DFT results

crystal & space group & theory & remark & energy of mixing from ScBi3S6 and ScSb3S6 in the R-3 structure [meV/atom] \\
\hline
Sc2Bi3Sb3S12 & R3 & HSE06 & doubtful: it includes the strain energy of another functional's geometry & 1.195 \\